Simulation summary

K2TaNbO6 in Fm-3m
functional: RPA@r2SCAN
ΔE relative to Cm: 4.24 meV atom⁻¹